When Si substituting for As (next to 1 B) in In3B2P2As3 (Cm) (1 in 9) is calculated with BEEF-vdW (remark: doubtful: it includes the strain energy of another functional's geometry), the substitution energy is 0.69 eV.
When SrCa2MgAu4 (R-3m) is calculated with rMS-RPBEl (remark: doubtful: it includes the strain energy of another functional's geometry), the formation energy per atom is -0.65 eV atom⁻¹.
We ran HISS on a platinum atom occupying a silver lattice site (Pt_Ag) in BaAgIn6 (P4/mmm) (1 in 4) and found that its density of states N(E) averaged over approximately E_F ± 0.4 eV is 0.289 states/eV per atom.
We ran vdW-DF-C09 on Sr2HfPbO6 (P2_1/c) and found that its conduction-band effective mass is 0.49 m0.
We ran HSE06 hybrid DFT on the neutral niobium vacancy (V_Nb) (next to 3 Al, 3 Co, 9 Fe and 1 Nb) in Nb3Fe7CoAl (P3m1) (36-atom cell) (remark: not the ground state) and found that its density of states N(E) averaged over approximately E_F ± 0.4 eV is 0.511 states/eV per atom, its spin polarisation in the vicinity of the Fermi level is 13.27 %, its net spin magnetic moment per cell is 56.77 μB and its max. atomic spin moment m_s is 3.058 μB.
We ran PET-OMAD-S (machine-learned potential) on neutral antisite tungsten on the sulfur sublattice (W_S) (site 5 of 6) in TaWS3Te (P1) (24-atom cell, from the pure elements) (remark: doubtful: it includes the strain energy of another functional's geometry) and found that its formation energy is 5.03 eV.
When FeAl3Si2 (I4cm) is calculated with mBEEF, the density of states N(E) averaged over approximately E_F ± 0.4 eV is 0.226 states/eV per atom.
We ran r2SCAN meta-GGA on Pb2SnSSe2 (Imm2) and found that its calculated minimum direct energy gap is 0.154 eV.
When the neutral germanium vacancy (V_Ge) in AgGeTaO5 (C2/c) (32-atom cell, from the pure elements) is calculated with HSE06 hybrid DFT (remark: doubtful: it includes the strain energy of another functional's geometry), the formation energy is 10.11 eV.
When MgY2Sc (P4mm) is calculated with GGA-PBEsol (remark: without LO-TO splitting), the highest optical phonon frequency at Γ is 227 1/cm.
We ran r²SCAN+D3(BJ) on a sheet of IrSnS4 (C2/m) (1 layer) and found that its cleavage energy E_cl is 0.43 J m-2.
We ran r2SCAN meta-GGA on a cobalt atom occupying a gallium lattice site (Co_Ga) in chalcopyrite silver gallium ditelluride (1 in 8) (remark: doubtful: it includes the strain energy of another functional's geometry) and found that its substitution energy is 1.42 eV.
We ran r2SCAN meta-GGA on the (110) ZrPtZnIn surface (F-43m) (9.3 Å film) (remark: doubtful) and found that its work function Φ is 4.45 eV.
We ran r2SCAN meta-GGA on the neutral nitrogen vacancy (V_N) (site 1 of 5) in Ga8N7P (Cm) (32-atom cell) and found that its average outward movement of the atoms coordinating the defect site is -0.036 angstrom and its greatest distance moved by any host atom is 0.217 angstrom.
We ran GGA-PBEsol on the (110) LaY5Al4 surface (P4/mmm) (5.0 Å film) and found that its work function Φ is 3.06 eV.
We ran optPBE-vdW on Cu2As2O7 (C2/c) (remark: not the ground state; doubtful: the moment doesn't fit the electron count, so bands are partly filled on this k-mesh) and found that its max. atomic spin moment m_s is 0.603 μB.
We ran HSE12 on Mg5BeNiO8 (Immm) and found that its polycrystalline shear wave velocity is 5.232 km/s and its elastic Debye temperature θ_D is 828.6 K.
When the neutral germanium vacancy (V_Ge) in Ca2AlGeP (P2_1/m) (30-atom cell) is calculated with HSE06 hybrid DFT, the calculated highest occupied to lowest unoccupied eigenvalue gap is 0.451 eV.
We ran r2SCAN meta-GGA on a silicon atom occupying a phosphorus lattice site (Si_P) (site 3 of 4) in Ga2Al5P4As3 (R3m) (1 in 16) and found that its unit-cell edge length a is 3.933 angstrom, its unit cell dimension c is 67.66 angstrom, its average distance from the dopant site to its 4 nearest neighbors is 2.429 angstrom and its relative variation of the volume per atom is 0.486 %.
We ran r²SCAN+D3(BJ) on a nanosheet of SbSe2 (P-3m1) (2 layers) and found that its average nearest-neighbor distance is 2.769 angstrom, its vertical height h between the lowest and highest atoms is 9.553 angstrom and its average spacing between neighboring layers is 6.233 angstrom.
When I substituting for S (2-fold site) in InAlS2 (C2/m) (1 in 16) is calculated with DFT-LDA, the density of states N(E) averaged over approximately E_F ± 0.4 eV is 0.060 states/eV per atom.
When Co2AlSi (Fm-3m) is calculated with GGA-PBEsol, the C12 is 164.4 GPa, the C44 is 136.3 GPa, the max. atomic spin moment m_s is 0.586 μB, the Poisson's ratio (Hill) is 0.282, the speed of sound (longitudinal, polycrystalline) is 7.451 km/s and the polycrystalline shear wave velocity is 4.104 km/s.
When a phosphorus atom occupying a sulfur lattice site (P_S) (site 2 of 3) in Cd3Zn2S5 (C2) (10% P) is calculated with HSE06 hybrid DFT, the calculated maximum bandgap in the neighbourhood of the Fermi energy is 2.107 eV and the calculated highest occupied to lowest unoccupied eigenvalue gap is 0.000 eV.
When the (11-20) HgSnSe surface (P3m1) (10.3 Å film) is calculated with DFT-LDA, the electron affinity χ is 3.94 eV.